Simulation summary

According to HSE06 ΔSCF on r²SCAN geometries, a Ga atom (with a share of the trapped electrons; neighbours O at 1.85, 1.97, 2.06 and 2.27 Å; nearest metal Zn at 2.74 Å; 1.43 Å from the defect) at an O vacancy (charge 0; the missing O was bonded to 2 In and 1 Ga; nearest metals Ga at 1.4 Å, In at 2.0 Å, In at 2.0 Å, Ga at 3.1 Å and Zn at 3.1 Å) in low-density a-InGaZnO$_{4}$ (ρ = 4.75 g/cm³) (remark: not checked against measurements; a learned potential made the glass) has a gallium 2p core-level binding energy minus its mean value in the film without defects of -0.85 eV.

According to r²SCAN+rVV10, a free-standing (001) film of 6 cation layers cut from monoclinic (P21/c) Hf0.5Zr0.5O2 (Hf and Zr in alternate planes, 2×1 cell, bare, doped with 1 Sr for Hf and 1 O vacancy per 53 Å² cell, dopants in the outermost cation layer at the face with the lower vacuum level before doping) (remark: not checked against measurements; includes a lasting rearrangement of the host) has an average effective coordination number (ECN) of strontium atoms of 4.4, a mean Sr bond distance of 2.462 Å, an average atoms-in-molecules (AIM) charge on strontium of 1.64 e, a d$_{min}$(Sr–V_O) of 2.73 Å and an avg. bond-vector change (far from dopants) of 0.02 Å.

At the DD-r²SCAN level, a scandium-on-aluminum substitution in α-alumina (space group R-3c, no. 167) (total magnetic moment 1 μB for q = +1 and 0 μB for q = 0) shows a ΔQ (+1/0) of 1.99 amu^½ Å and a max. atomic displacement, +1/0 of 0.24 Å.

At the r²SCAN molecular dynamics level, one impact of a neutral 25 eV Xe atom on Si(100)-(2×1), with one Br on each dimer atom (incident along the normal, on a line that passes 0.93 Å from Br 2.1 Å above the top and 0.70 Å from Si at the top, slab at 0 K, depths below the host's highest atom, negative above it) (remark: one trajectory, not a mean) shows a change in potential energy ΔU at t = 1.3 fs of -0.02 eV, a change in potential energy ΔU at t = 11.6 fs of 0.01 eV, a change in potential energy ΔU at t = 22.3 fs of 0.43 eV, a change in potential energy ΔU at t = 33.3 fs of 2.94 eV, a change in potential energy ΔU at t = 45.7 fs of 8.94 eV and a change in potential energy ΔU at t = 48.7 fs of 9.26 eV.

At the r²SCAN molecular dynamics level, the recoil ejection of O from the surface of reconstructed, unterminated β-Ga$_{2}$O$_{3}$(010) slab (9.37 eV recoil of the topmost O atom (2 O-Ga bonds to the surface) at 25° to the outward normal, random open azimuth, 1.37 nm² supercell, 0 K, one trajectory) shows an elevation of O relative to its starting height at an elapsed time of 73.08 fs of 3.52 Å.

According to ωB97M-V//r²SCAN+rVV10, TaCl5 adsorbed on bare hexagonal La2O3(0001) (coverage 0.83 per nm², intact) (remark: not checked against measurements) has an adsorbate binding energy E$_{b}$ (more negative = stronger binding) of -3.55 eV.

According to hybrid DFT (HSE06), P on N's site next to interstitial Be in wurtzite GaN (space group P63mc) (charge +1, spin 1/2, about Cs symmetry, nucleus: N with 4 Ga at 1.93 to 1.95 Å, 2.89 Å from the atom with the most spin) (remark: this charge is never the stable one) has a principal component of A(¹⁴N) with the smallest absolute value of 43.4 MHz, a ¹⁴N A-tensor eigenvalue of intermediate magnitude of 43.5 MHz, a largest-magnitude principal value of the ¹⁴N hyperfine tensor of 52.6 MHz and a core-polarization contribution to the ¹⁴N isotropic hyperfine coupling constant of -2.20 MHz.

According to hybrid DFT (HSE06), a normal As–As bond plus one extra H atom near the interface of Al$_{2}$O$_{3}$ with As-terminated In$_{0.5}$Ga$_{0.5}$As(001) (1.2 Å deep in In$_{0.5}$Ga$_{0.5}$As, measured from interface 2, its As-terminated (001) bottom face adjoining Al$_{2}$O$_{3}$) (remark: one site in one model; a metastable level; includes a wider rearrangement of the stack; this method missed its lab check) has a (0/-1) charge transition level above the VBM of In$_{0.5}$Ga$_{0.5}$As of 0.30 eV.

At the r²SCAN on HSE06 geometries level, Mg on Ti's site next to a vacancy of O in tetragonal SrTiO3 (space group I4/mcm) (charge +1, spin 1/2, on the O site with 4 Sr and 2 Ti at a mean 2.49 Å, about C1 symmetry, nucleus: Sr with 12 O at 2.63 to 2.93 Å, 2.89 Å from the atom with the most spin) (remark: this charge is never the stable one; some of the distortion may be the host's own; the sign means little, as η is near 1) shows a ⁸⁷Sr QCC (eQV_zz/h) of 20.8 MHz.

According to DFT-PBEsol, polar orthorhombic (Pca21) Hf$_{0.5}$Zr$_{0.5}$O$_{2}$ with La on 6.25% of the cation sites and W on 3.12% of the cation sites (no applied stress, one quasirandom Zr$_{15}$Hf$_{14}$La$_{2}$WO$_{64}$ supercell, single-domain homogeneous reversal, Pbcm-mediated, O crossing from one side of the cation planes to the other) (remark: the same calculation in r2SCAN+rVV10 missed its lab check; real films switch at far lower fields) has an intrinsic coercive field from max. dE/dP along the path, forward switching of 16.3 MV/cm and an E$_{c}$,int from the path's maximum slope, backward direction of 16.2 MV/cm.

According to HSE06 + transition-state theory with a kT/h prefactor, the Si dangling bond with one back bond each to Ge, O and Si near the SiO$_{2}$/Si$_{0.5}$Ge$_{0.5}$(001) interface (Si$_{0.5}$Ge$_{0.5}$ strained to Si) (0.7 Å into the Si0.5Ge0.5 from interface 2, total charge -1, reaction: Si-H + H in a bond of the channel → bare Si + H2) (remark: one path at one site in one model; the bonds that change differ from those named; this method missed its lab check) has a log10 of the zero-point-energy-corrected forward reaction frequency in Hz (s⁻¹) at 125 °C of -1.3 and a log10 of the zero-point-energy-corrected forward reaction frequency in Hz (s⁻¹) at 400 °C of 4.7.

According to optB88-vdW//rev-vdW-DF2, the O adatom on Cp-covered Ru(10-15) (1.8 Cp nm⁻²) (simulation cell of 1.69 nm² in the surface plane) (remark: the same calculation in rev-vdW-DF2 missed its lab check on clean surfaces) has an E$_{f}$ (vs. H$_{2}$O(g), H$_{2}$(g)) of -0.96 eV.

According to B3LYP-D4/C-PCM, the aqueous cleavage of the Si-P bond of SiH2(OH)-PH2 (a cluster model of phosphorus-doped silicon) by water (helped by NH3) (associative attack at 1 molar etchant, with 3 more water molecules included explicitly) (remark: this method missed its lab check) has a rise in G at 25 °C evaluated between the same two points as the ωB97M-V barrier of 54.8 kJ/mol.

At the r²SCAN with half a core hole level, an O atom (neighbours Zn at 2.08 Å (which has 5 O), In at 2.10 Å (6 O), In at 2.14 Å (6 O), In at 2.30 Å (6 O)) in amorphous In-Ga-Zn oxide (In:Ga:Zn = 4:1:1) (defect-free, quenched sample 5, 1 eV broadening, energy scale calibrated to ZnO's measured peak) (remark: not checked against measurements; a learned potential made the glass) shows a X-ray absorption cross-section σ at O K-edge peak 1 of 2 of 1.09 Mb and an oxygen K-edge photoabsorption cross section at peak 2 of 2 of 0.88 Mb.

According to DFT-PBEsol, the band of the C-C stretch of CH bonded to two C and Ru (mixed with the bend of CH bonded to two C and Ru; the lower in wavenumber of 2 such; 5 modes per cell) at the reacting site after the step Ru(EtCp)2 → C14H17Ru* + H* (Ru(EtCp)2 dissociates at a C-H bond of an ethyl's CH3) on clean Ir(111) (lateral cell size 1.0 nm²) (remark: the product may have lower forms) has a ⟨d⟩ of the stretching bonds of 1.433 Å.

At the DFT (r2SCAN) level, a Zn atom (bonded to 4 O; 3.48 Å from the defect) at an O vacancy holding one H (charge +1; as H on metal; the missing O was bonded to 4 Zn; nearest metals Zn at 1.9 Å, Zn at 1.9 Å, Zn at 2.4 Å, Zn at 3.1 Å and Zn at 3.2 Å) in amorphous indium-zinc oxide (1:2 In:Zn) (remark: such values missed their lab check; a learned potential made the glass) shows a ⁶⁷Zn quadrupole coupling constant (C_Q) of -15.2 MHz and an EFG asymmetry parameter η of 0.73.